We ran SOGGA11 on a vanadium atom occupying a Ge lattice site in GeNi$_{2}$O$_{4}$ (Fd$\bar{3}$m, No. 227) (1/4 substitution) and found that its net magnetic moment of the simulation cell (spin only) is 15 μB and its largest on-site spin moment is 1.555 μB.

When a neutral vacancy on the Ru sublattice (VRu) (13-fold site) in Ge$_{2}$NbRu$_{3}$ (P4/mmm, No. 123) (24 atoms per supercell, pure elements as reference) is calculated with PET-OMAD-S (machine-learned potential), the defect formation energy is 1.66 eV.

We ran r²SCAN on TaRhCu4 (F-43m) and found that its lattice constant a is 6.714 Å, its calculated density is 11.81 g cm⁻³, its mean nearest-neighbor separation is 2.506 Å and its mean interatomic distance between tantalum and its 16 nearest neighbouring atoms is 2.815 Å.

When a (001) surface slab of Co$_{3}$Ru$_{2}$ (~13 Å thick ({110} of the parent cubic lattice)) is calculated with r²SCAN, the total magnetic moment per atom is 1.45 Bohr magnetons per atom.

When an I atom occupying a Se lattice site (ISe) in Cd$_{6}$SeTe$_{5}$ (P1, No. 1) (1/4 substitution) is calculated with r²SCAN, the substitution energy E$_{sub}$ is 1.13 eV.

We ran r²SCAN on the (100) surface of LaAu2ZnAl (I-4m2) (8.4 Å film) and found that its mean nearest-neighbor separation is 2.668 Å, its film thickness (nucleus to nucleus) is 6.400 Å and its minimum interatomic distance is 2.506 Å.

When the (100) surface of Pb2Sn2SeTe3 (C2/m) (21.8 Å film) is calculated with HSE06, the calculated minimum vertical band gap is 0.726 eV.

When TlY$_{3}$ (R$\bar{3}$m, No. 166) (biaxially strained by +0.75% in the (111) plane) is calculated with SOGGA, the density of states N(E) averaged over approximately E$_{F}$ ± 0.4 eV is 1.221 states/eV per atom.

When N substituting for O in Mg3ZnO4 (P-43m) (1 in 16) is calculated with N12, the net magnetic moment of the simulation cell (spin only) is 1 μB and the largest on-site spin moment is 0.572 μB.

When the MgO$_{6}$Sc$_{2}$Sn (10$\bar{1}$0) surface (P$\bar{3}$m1, No. 164) (film thickness 8.7 Å) is calculated with PBEsol, the calculated minimum vertical band gap is 1.436 eV.

We ran r²SCAN on the (100) surface of Fe8Co2Si (C2/m) (13.7 Å film) and found that its mean nearest-neighbor separation is 2.424 Å, its film thickness (nucleus to nucleus) is 13.03 Å and its minimum interatomic distance is 2.340 Å.

We ran mBEEF on a (010) surface slab of Pt$_{2}$Si$_{3}$Ta (about 9 Å thick, orientation given in the ordered crystal's axes, with hafnium in place of the outermost tantalum) and found that its electron work function is 3.96 eV.

When the Au$_{2}$Sn$_{3}$ (10$\bar{1}$1) surface (R$\bar{3}$c, No. 167) (film thickness 11.7 Å) is calculated with r²SCAN-L, the density of states N(E) averaged over approximately E$_{F}$ ± 0.2 eV is 0.466 states/eV per atom.

We ran PET-OMat-S (machine-learned potential) on a neutral Ga-on-Sb antisite (site 1 of 2) in Ga7As5Sb2 (P1) (28-atom cell, from the pure elements) and found that its defect formation energy is 1.11 eV.

We ran r²SCAN+rVV10 on a 2D sheet of H$_{2}$ILa (R$\bar{3}$m, No. 166) (layer number N = 1) and found that its electron effective mass is 1.33 mₑ.

We ran PBEsol on Au2AgSn4 (R-3m) and found that its density of states N(E) averaged over approximately E$_{F}$ ± 0.2 eV is 0.400 states/eV per atom.

Experiment gives Fe0.25Ni0.75 (Pm-3m) an ordered moment of 3.1 μB (single crystal, for Fe, 300 K, atomically ordered, neutron scattering). When FeNi$_{3}$ (P6$_{3}$/mmc, No. 194) is calculated with LDA, the density of states N(E) averaged over approximately E$_{F}$ ± 0.2 eV is 0.772 states/eV per atom, the spin polarization around the Fermi energy is -59.55 % and the largest on-site spin moment is 2.962 μB.

We ran BLYP on a neutral Ag-on-In antisite defect (AgIn) in AgGa$_{2}$In (P4/mmm, No. 123) (supercell size: 32 atoms) and found that its density of states N(E) averaged over approximately E$_{F}$ ± 0.4 eV is 0.383 states/eV per atom.

When MnO2 (β, P42/mnm) is measured, the electron affinity is 5.29 eV (pyrolytic, n-type, high vacuum after heat treatment). We ran LDA on the gamma-MnO$_{2}$ (001) surface (C2/m, No. 12) (film thickness 19.6 Å) (remark: not the ground state) and found that its electron affinity (EA) is 6.92 eV.

We ran HSE06 on the ordered PbS$_{0.25}$Se$_{0.75}$ (010) surface (C2/m, No. 12) (film thickness 8.6 Å) and found that its electron affinity (EA) is 3.21 eV.

When MnCo4Pd (P2/m) is calculated with r²SCAN, the total magnetic moment per atom is 1.93 Bohr magnetons per atom.

We ran HSE06 on the NiO$_{3}$Sr (001) surface (Pnma, No. 62) (film thickness 5.3 Å) and found that its calculated band-gap energy is 1.38 eV.

When the Pb$_{3}$Yb (111) surface (Pm$\bar{3}$m, No. 221) (film thickness 5.6 Å) is calculated with PBEsol (remark: doubtful), the density of states N(E) averaged over approximately E$_{F}$ ± 0.2 eV is 1.175 states/eV per atom.

We ran PBEsol on a neutral In-on-Y antisite defect (InY) in CIn$_{2}$OY$_{6}$ (Fm$\bar{3}$m, No. 225) (30 atoms per supercell, pure elements as reference) and found that its defect formation energy is 1.80 eV.